DFT results

Compound  Theory  Remark  Adsorption energy from the free atom (negative if bound) [eV]
a single W adatom on Cu(111) with Pt in a quarter of its top layer  RPBE  the same calculation in r2SCAN+rVV10 missed its lab check on metal adatoms; the adatom is metastable, as it's lower once it enters or rearranges the surface; the added element's arrangement is assumed  -2.971